| formula | symmetry | case | theory | remark | result |
|---|---|---|---|---|---|
| Os | P63/mmc, no. 194 | substrate-free layer, 4.97 nm thick, parallel to the (0001) plane, 23 atomic layers, 300 K, current along [11-20] | PBEsol + non-self-consistent spin-orbit coupling on rescaled r2SCAN geometries | not checked against measurements | ballistic conductance normalised to width 74.5 G₀/nm; conductance per unit cross-section in the ballistic limit 1.17 ×10¹⁵ S/m²; Sharvin conductance per unit area relative to the bulk value 1.03; electrical conductivity normalized to the bulk value for the same constant relaxation time 0.971 |
| Al-doped Si3Ge (P-4m2, 1.5×10²¹ cm⁻³, 4.17% of Si sites substituted) | - | ordered alloy, periodic array of neutral dopants, site beside 2 Si and 2 Ge, at the undoped r2SCAN lattice, site symmetry mm2, no spin-orbit coupling | TASK on r2SCAN geometries | not checked against measurements; another form is close in energy, and other methods may prefer it | number of delocalised holes introduced per dopant 1 |
| bare (111) face of copper | - | reaction [C6H5S]* + RuO4 → [C6H5S]ORuO3* at a full inhibitor layer of benzenethiol (bound by PhSH → C6H5S* + ½ H2; 5.4 per nm²), less one molecule per cell,, 1.48 nm² cell | r2SCAN+rVV10 | not checked against measurements; the top may be a constrained point on the way into the layer | TS energy relative to separated reactants -0.26 eV |
| Ti–O bond cleavage in Ti(OH)3-OTi(OH)3 (a cluster model of TiO2) by H2O2 in aqueous solution with the reagent's O–O bond left intact | - | 3 further explicit waters, etchant at 1 mol/L, a path on which the metal first binds the new group | ωB97M-V/SMD//B3LYP-D4 | this method missed its lab check; includes the metal's uptake of water; the metal may hold too few waters; forms with a further bridge, which can be much lower, were left out | free energy of intermediate 3 with respect to the isolated reactants at 25 °C (bond not yet cleaved, metal bearing a new group other than water) -30.4 kJ/mol; free energy of the H-transfer transition state TS4 relative to the isolated reactants at 25 °C 21.6 kJ/mol; Gibbs energy of the fourth intermediate relative to the separated reactants (with the bond whole and a new group other than water on the metal, 25 °C) -14.8 kJ/mol; Gibbs energy change from the separated reactants to the fifth transition state (Ti–O bond rupture) at 25 °C 22.2 kJ/mol; G_rel of the product complex (25 °C, reference: infinitely separated reactants) -3.2 kJ/mol |
| 4H-SiC | - | complex of a F substitutional on C and a Si-site vacancy, 4H polytype, charge -1, Cs symmetry, atom: the defect's F, with 3 Si as neighbours | r2SCAN meta-GGA | - | ω_E (stiffest axis, all other atoms clamped) 302 cm^-1; Einstein wavenumber along the intermediate principal axis (all other atoms fixed) 235 cm^-1; Einstein wavenumber along the softest principal axis (all other atoms fixed) 232 cm^-1 |
| oxidative addition Ni(PF3)3(g) + SiH2Cl2(g) → NiH(SiHCl2)(PF3)3(g) | - | - | ωB97X-D3(BJ) | the bond is only partly broken in the product | Hirshfeld charge on Ni in the product -0.23 e |
| SF6 adsorbed on clean Si(100)-(2×2), primitive cell, buckled dimers | - | coverage 0.85 per nm², reacted: split into SF3 (on Si) and 3 × F (on Si), 3 S-F bonds opened | RPBE-D3//r2SCAN+rVV10 | the same calculation in r2SCAN+rVV10 missed its lab check; other products may be lower | energy of reactive adsorption from the gas phase, negative for exothermic adsorption -8.75 eV |
| amorphous indium gallium zinc oxide with an atomic ratio of In:Ga:Zn = 1:3:6 | - | interstitial H (charge 0; as H on metal; nearest metals Zn at 1.8 Å, Zn at 2.4 Å, Ga at 2.7 Å, Ga at 2.8 Å and In at 3.3 Å) | HSE06 on r2SCAN geometries | not checked against measurements; a learned potential made the glass; the structure isn't a minimum in HSE06; this form is never the stable one in HSE06 | overall ESR hyperfine broadening from In, Ga and H nuclei (standard deviation σ) 19.6 mT; rms width of the whole ESR spectrum from In, Ga and H hyperfine coupling with the dominant nucleus omitted 1.5 mT; fractional spin participation ratio in a supercell of approximately 150 atoms 0.027 |
| gas-phase reaction SiH3OCH3 → SiH3O + CH3 | - | - | PBE0-D3(BJ) | not checked against measurements | reaction enthalpy Δ_rH at T = 298 K 377.0 kJ/mol; Δ_rS(298 K, 1 bar) 150 J/(mol K) |
| Y–I pair (neutral atoms, isolated) | - | lowest electronic state found, spin-unrestricted | scalar-relativistic LDA | unlike r2SCAN's | number of spin-up minus spin-down electrons with the atoms 0.5 Å apart 2; number of spin-up minus spin-down electrons with the atoms 1.5 Å apart 2; number of spin-up minus spin-down electrons with the atoms 1.6 Å apart 0.00 |
| bixbyite In2O3 | Ia-3, no. 206 | In-site vacancy, charge +1, spin 1, on the In site with 6 O at a mean 2.19 Å, about C1 symmetry, nucleus: O with 1 O at 1.31 Å and 1 In at 2.47 Å, 3.66 Å from the atom with the most spin, mean of 2 alike | r2SCAN on HSE06 geometries | a lower, rearranged state exists; the state is in doubt; in a test radical the isotropic part was over 25% off the all-electron value | Fermi contact hyperfine coupling a_iso of ¹⁷O -35.0 MHz; oxygen-17 anisotropic hyperfine constant b, defined by A∥ = a + 2b -40.9 MHz |
| reaction GeH(GeH3)F-GeH3 + OH⁻ (Ge-Ge cleavage, aqueous, Ge cluster model) | - | 3 further explicit waters, etchant at 1 mol/L, associative path | LC-ωPBE-D3(BJ)/SMD//B3LYP-D4 | this method missed its lab check; ωB97M-V's barriers for Ge and SiGe are far above those from measured etch rates | Gibbs energy of activation at 25 °C taken as the largest increase from the reactants or any preceding minimum 92.3 kJ/mol; log10 of the Eyring rate constant per bond (s⁻¹) at 25 °C and 1 M etchant -3.4 |